First-principles data

When the (001) TiVO4 surface (Pmma, no. 51) (9.4-Å-thick slab) is calculated with r2SCAN+rVV10 (remark: doubtful: it includes the strain energy of another functional's geometry), the surface energy is 1.75 J/m².
When the (100) surface of WGeAs (C2/m) (12.0 Å film) is calculated with HISS+SOC, the work function is 4.94 eV.
When NaAgZnSnS4 (I-4, no. 82) is calculated with PBEsol, the density is 3.964 g/cm³, the mean distance to the nearest neighbour is 2.414 Å, the lattice constant a is 5.433 Å, the lattice constant c is 12.58 Å, the mean distance from Ag to its 4 nearest neighbours is 2.528 Å and the mean distance from Na to its 4 nearest neighbours is 2.661 Å.
When La3Al4Ge2 (C2/m) is calculated with PBEsol, the bulk modulus is 74 GPa.